We ran r²SCAN+rVV10 on Sn-doped polar orthorhombic HfO2 (Pca2₁) with Sn on 6.25% of cation sites ((001) epitaxial film, +2% biaxial strain, alloy modeled by one Hf30Sn2O64 SQS) and found that its mean Born effective charge of Sn is 4.48 e, its mean Born effective charge of Hf is 5.19 e and its mean Born effective charge of O is -2.57 e.
When polar orthorhombic (Pca21) Hf0.5Zr0.5O2 with Sn on 18.8% of the cation sites (stress-free, one quasi-random Hf13Zr13Sn6O64 cell) is calculated with r²SCAN+rVV10, the mean Born effective charge of Sn is 4.53 e, the mean Born effective charge of Hf is 5.21 e, the mean Born effective charge of Zr is 5.30 e and the mean Born effective charge of O is -2.56 e.
We ran r²SCAN+rVV10 on tetragonal (P42/nmc) HfO2 with Sn on 3.12% of the cation sites and uncompensated vacancies on 3.12% of the O sites (stress-free, one quasi-random Hf31SnO62 cell) (remark: the cell is held, and may deform if free) and found that its mean Born effective charge of Sn is 1.68 e, its mean Born effective charge of Hf is 5.28 e and its mean Born effective charge of O is -2.67 e.